Al(C$_{10}$H$_{12}$N$_2$O$_8$)(OH)²⁻ ion in water solution, octahedral, singlet, ligand bound by 2 amine N and 3 carboxyl O; ligand, in any protonation state: ethylenediaminetetraacetate
functional: ωB97M-V/SMD//B3LYP-D4 with no outer waters
lowest Wiberg bond order from Al to the ligand's carboxyl O: 0.40
highest Wiberg bond order from Al to the ligand's carboxyl O: 0.41
lowest Wiberg bond order from Al to the ligand's amine N: 0.27
highest Wiberg bond order from Al to the ligand's amine N: 0.28
Wiberg bond order from Al to hydroxide: 0.59